DFT results

With DFT-r2SCAN, we obtain for the (101) facet of SrRhPb (Pnma) a surface energy of 0.67 J/m².

Calculations on D022 TaPd3 (I4/mmm) with DFT-r2SCAN yield a density of 13.68 g/cm³, an energy above competing phases of -53 meV/atom, a cohesive energy of 5.55 eV/atom and a states at Fermi level of 0.33 per eV per atom.

Calculations on SrCu4F12 (Immm) with r2SCAN+U yield a calculated band gap of 0.00 eV.

With DFT-r2SCAN, we obtain for Mn2Co2GaGe (Pmc21) a volume of 12.7 Å³ per atom.

Calculations on the (112) facet of lanthanum niobate (I41/a) with DFT-r2SCAN yield a surface energy of 1.01 J/m².

Calculations on Y4NiRh3 (Pm) with DFT-r2SCAN yield a formation energy of -0.72 eV per atom.

Calculations on the (0001) facet of Pt3Sb4Te2 (P31m) with RPA, on RPBE's structures yield an adsorption energy of CO in the RPA of -0.06 eV.

With DFT-r2SCAN, we obtain for FePS (P21/c) a volume of 13.0 Å³ per atom.